Computed values

r²SCAN gives InGaS2 (space group P21/m) an E_f of -0.63 eV atom⁻¹. LDA gives ZrCu2Zn (space group Fm-3m) (remark: doubtful: it includes the strain energy of another functional's geometry) an E_f of -0.24 eV atom⁻¹. PET-OMat-S+D3(BJ) (machine-learned potential) predicts that Sb2Se3S (space group Cm) has an E_f of -0.24 eV atom⁻¹. PBEsol+D3 gives Cs4CdHgTe4 (space group I222) (remark: doubtful: it includes the strain energy of another functional's geometry) an E_f of -0.92 eV atom⁻¹.